Simulation summary

crystal, space group, method, remark, excess enthalpy over a mechanical mixture of Pm Sn₂GeSi₃N₈ and Pm Hf₂GeSi₃N₈ [meV/atom]
HfSnGeSi₃N₈, Pm, DFT (PBEsol), doubtful: the cell and its end members may not have kept one structure, 4.735